Simulation summary

With HSE06, we obtain for Ba2NiTeO6 (space group R-3m) a computed lowest direct bandgap of 4.31 eV and a bandgap calculated with spin–orbit coupling (SOC) of 4.30 eV.
Calculations on C$_6$H$_{14}$N$_2$O$_9$ (space group C2/c, monoclinic) with r2SCAN+rVV10 yield an average Bader volume of C of 6.2 Å^3, an average Bader volume of H of 3.2 Å^3, an average Bader volume of O of 17.4 Å^3 and an average Bader volume of N of 12.9 Å^3.
Calculations on Ga$_2$AgNiLa (space group P4/nmm, tetragonal) with r2SCAN yield a resistivity–mean free path product along the worst axis of 31.7 ×10⁻¹⁶ Ω m².
With r2SCAN, we obtain for Ge$_3$As$_4$ (space group P$\bar{4}$3m, cubic) an energy above the convex hull of 56 meV/atom, a cohesive energy of 3.31 eV atom⁻¹ and a D$_{calc}$ of 5.27 g cm⁻³.